Simulation summary

Within GGA-PBEsol, the (311) surface plane of CaTl3 [Pm-3m, No. 221] (slab thickness = 4.3 Å) is found to have a WF of 3.65 eV.
Within r²SCAN, the (10-11) surface plane of Ti7Co6 [R-3m, No. 166] (slab thickness = 8.3 Å) is found to have a WF of 3.77 eV.
The (110) surface of MgAgBi [F-43m] (16.4 Å film) was studied in HSEsol, where its WF equals 4.23 eV.
The (110) surface plane of TiRuRhZn [P4mm, No. 99] (slab thickness = 4.3 Å) was studied in r²SCAN, where its WF equals 4.60 eV.
Within OFR2, the (11-20) surface plane of RuIr2Si2 [P-3m1, No. 164] (slab thickness = 11.9 Å) is found to have a WF of 4.86 eV.
The (100) surface plane of beta-WB [Cmcm, No. 63] (slab thickness = 9.5 Å) was studied in LDA, where its WF equals 4.71 eV.
Within HSE, the (110) surface plane of ScHf4Rh5 [P4/mmm, No. 123] (slab thickness = 4.6 Å) is found to have a WF of 3.85 eV.
The (010) surface plane of RhCo4Pt3 [C2/m, No. 12] (slab thickness = 5.3 Å) was studied in WC, where its WF equals 4.78 eV.